DFT results

Crystal  System  Theory  Remark  Result
low-density non-crystalline InGaZnO$_{4}$ (mass density 5.24 g/cm³)  O atom (bonded to 3 Ga at 1.83 to 1.95 Å), no defects, quench #1  r2SCAN meta-GGA  such values missed their lab check; a learned potential made the glass  ¹⁷O quadrupolar coupling constant C_Q 4.19 MHz; electric field gradient asymmetry parameter 0.73
bare Mo(110)  C atom (in C2H5S; bonded to 2 H, C and S) of the adsorbed product of the step EtSH → SEt* + H* (EtSH dissociates at a bond to H), coverage 0.89 per nm²  r2SCAN ΔSCF on r2SCAN+rVV10 geometries  its lab check passed, but had no case like this; the product may have lower forms  E$_{B}$(C 1s) (E$_{F}$ = 0, calibrated to one experimental line) 284.96 eV
Al vacancy on Al/Cu-terminated D513 Cu2Al3(11-20)  unreconstructed  DFT (PBEsol)  not checked against measurements; this ideal face wouldn't be stable in equilibrium  effective formation energy, measured from the perfectly stoichiometric bulk crystal at 300 °C 0.85 eV
V_O near the interface of Al$_{2}$O$_{3}$ with cation-terminated In$_{0.5}$Ga$_{0.5}$As(001)  4.5 Å into the amorphous Al2O3 from interface 2, the lower cation-terminated (001) face of In0.5Ga0.5As against Al2O3, at a site bonded to 3 Al, Fermi level at the VBM of In0.5Ga0.5As, against O2 molecules  HSE06 hybrid DFT  one site in one model; not checked against measurements  E$_{form}$(q = +1) 4.68 eV; E$_{form}$(q = 0) 6.65 eV